yttrium actinium selenide Y₂AcSe₄ (Cmcm, No. 63), (023) slab by r2SCAN => surface energy per unit area 0.62 J m-2
LiSi₂N₃ (Cmc2₁, No. 36) by r2SCAN => CBM effective mass 0.77 m_e
Ga₄GeSb₂Te(101) slab (I-42m, No. 121) by r2SCAN+rVV10 => surface energy per unit area 0.77 J m-2
Ca-Ni compound Ca₂Ni₁₇ (R-3m, No. 166), elements: metals by r2SCAN => energy cost of the most favourable interchange of two atoms of different species 2.09 eV
Pd-Pb compound Pd₅Pb (R-3m, No. 166) by r2SCAN => modulus of elasticity in shear 36 GPa, Young modulus 100 GPa
La12GaSi5 (Immm) by r2SCAN+rVV10 => elongation of the equilibrium crystal shape 1.03, flatness of the crystal's equilibrium form 1.03, area fraction of the dominant facet family in the Wulff shape 31 %, average surface energy of the equilibrium crystal shape 1.03 J m-2, ΔEf (5 nm particle) -0.318 eV per atom, sphericity of the equilibrium crystal shape 0.96
zirconium cobalt arsenide Zr₂CoAs₂ (P-3m1, No. 164) by r2SCAN => volume per atom 17.5 Å3/atom
tetragonal Fe₃B(110) slab (I-4, No. 82) by r2SCAN => Ead of O using r²SCAN -0.51 eV